SrNiF4(0 1 0) surface (Cmc21), 14.3 Å film by r2SCAN+rVV10 (remark: not the ground state) → ionization energy 6.07 eV
La2Zn2In(1 0 0) surface (P4/mbm), 10.8 Å film by r2SCAN+SOC → surface energy 0.97 J/m2
Ga3Al3P4As2 (P3m1), neutral As-on-Al antisite (site 1 of 3), 48-atom cell by PBEsol → computed gap between filled and empty levels 0.000 eV
CaCrF5 (C2/m), point defect Fe_Cr (site 1 of 2), 1 in 4 by r2SCAN → lattice constant a 7.565 Å, lattice constant b 8.164 Å, lattice constant c 7.567 Å, mean distance from the doped site to its 6 nearest neighbours 1.926 Å, change in volume per atom 0.464 %